DFT results

Task: estimate the optB88-vdW result for CoPtMo in #65 (remark: doubtful: it includes the strain energy of another functional's geometry).
Answer: formation enthalpy -0.1 eV atom⁻¹

Task: estimate the OFR2 result for PdRuV₆ in #200 (remark: doubtful: it includes the strain energy of another functional's geometry).
Answer: formation enthalpy -0.2 eV atom⁻¹

Task: estimate the DFT-r2SCAN result for Ga₂Fe₂RhIrHf₂ in #115.
Answer: reflectance (589 nm) 51.28 %, index of refraction n for 589 nm light 4.354, extinction coefficient at 589 nm 2.661, index of refraction n for 193 nm light 1.815 and extinction coefficient at 193 nm 2.466

Task: estimate the DFT-r2SCAN result for V₂CuSrF₁₁ in #87.
Answer: net spin moment 0.2 μB/atom